{"compound": "Hf11 N10 Sn2", "space_group": "P6̄m2, No. 187", "method": "DFT-r2SCAN", "particle flatness (Wulff model)": 3.64, "Wulff area fraction of the main facet family [%]": 67, "Wulff-shape surface energy Σγ_hkl A_hkl/ΣA_hkl [J m-2]": 0.89, "energy of formation for a particle 5 nanometres in size [eV per atom]": -1.528, "Wulff shape sphericity Ψ": 0.67}
{"compound": "LiTa6Nb12C15S6", "space_group": "P-31m", "method": "DFT-r2SCAN", "particle flatness (Wulff model)": 6.45, "energy of formation for a particle 5 nanometres in size [eV per atom]": -0.740, "Wulff shape sphericity Ψ": 0.53}